First-principles data

| crystal | case | theory | remark | absolute IR intensity A per cell (E-field perpendicular to the surface) [km/mol] |
|---|---|---|---|---|
| (101) surface of α-cristobalite SiO2 with 4.9 Q³ silanols/nm² | band of the O-H stretch of hydrogen-bonded OH bonded to Hf and Si (one mode per cell) at the reacting site before the step O-HfCl3* + H2O → O-HfCl2(OH)* + HCl (earlier: HfCl4 binds at O-H and loses Cl as HCl), 1.6 nm² cell | DFT (PBEsol) | not checked against measurements | 2.2 |
| otherwise H-covered Si(001)-2×1 | band of the antisymmetric Si-H stretch of SiH3 bonded to Si (one mode per cell) at the reacting site after the step Si2H6(g) → SiH3* + SiH3* (at neighbouring atoms of two dimers in one row (bare Si and bare Ge)), 2.4 nm² cell | r2SCAN+rVV10 | not checked against measurements; this method's intensities are noisy on Si and Ge, and weak ones by twofold or more; the product may have lower forms | 18 |